First-principles data

Calculations on a C atom (bonded to 2 N and C; one of 2 alike) of gaseous (N,N'-diisopropylacetamidinato)copper dimer ([Cu(iPr-amd)]2) (free molecule) with r2SCAN on r2SCAN+rVV10 geometries yield an initial-state Bader charge of C (no core hole) of 1.22 e and a q_Bader(C) with the core hole (hole charge included) of -0.17 e.